Calculated properties

| compound | system | functional | remark | result |
|---|---|---|---|---|
| amorphous InGaZnO_x (In/Ga/Zn molar ratio 1/3/2) | O atom (neighbours Ga at 1.84 Å (which has 4 O), Ga at 1.90 Å (5 O), In at 2.11 Å (5 O); 2.9 Å from the defect) at an O vacancy (charge +2; the missing O was bonded to 2 Ga and 1 Zn; nearest metals Ga at 1.9 Å, Zn at 2.6 Å, Ga at 2.6 Å, Ga at 3.3 Å and Zn at 3.4 Å) | HSE06 on r2SCAN geometries | such values missed their lab check; a learned potential made the glass | nuclear quadrupole coupling constant C_Q of ¹⁷O 7.25 MHz; quadrupolar asymmetry parameter ηQ 0.13 |
| rutile TiO2 with 1 Zn for Ti and 1 interstitial Zn in 8 formula units | lowest arrangement found, stress-free, space group P1, the ideal rutile cell's axes a ≤ b, single domain at 0 K and fixed strain | r2SCAN+rVV10 with PBEsol's Born charges and ε∞ | this method missed its lab check; functionals give different forms of the rutile cell; functionals disagree on whether it's polar; seems to include a switch that may be irreversible; the cell is polar, so this may be a frozen ferroelectric's response; undoped rutile TiO2 comes out much too soft | effective k value along c over ±1 MV/cm 178; ΔPc at 1 MV/cm (E ∥ c, stiffer sense) 8.40 μC/cm²; electrostatic energy density stored under a c-axis field of 1 MV/cm in the stiffer sense 3.97 J/cm³; induced polarization P_ind at E = 1 MV/cm (along c, softer polarity) 22.95 μC/cm²; c-axis energy storage density (ESD) at 1 MV/cm for the softer polarity 7.68 J/cm³ |